crystal	case	functional	remark	result
a 2-atom Re cluster on Si(111), with one CH3 on each top Si atom	lowest form found, unreacted with the surface	rev-vdW-DF2	the same calculation in r2SCAN+rVV10 missed its lab check; rests on an intact structure that is metastable against reacting with the surface	cluster binding energy per atom vs. separated adatoms on the surface (positive = bound) 2.04 eV; dissociation energy for loss of one atom as an isolated adatom 4.09 eV; formation energy per metal atom (reference: bulk metal) 5.90 eV; E_b = (E_slab + n E_atom − E_cluster/slab)/n 2.19 eV
cluster of 5 antimony atoms on adsorbate-free CoSi2(111) whose surface is a Si-Co-Si trilayer	minimum-energy configuration found, non-reacted with the surface	RPBE	the same calculation in r2SCAN+rVV10 missed its lab check	cluster binding energy per atom vs. separated adatoms on the surface (positive = bound) -0.40 eV; dissociation energy for loss of one atom as an isolated adatom -1.02 eV; E_b = (E_slab + n E_atom − E_cluster/slab)/n 2.88 eV; energy to split into supported clusters of 3 and 2 atoms -1.01 eV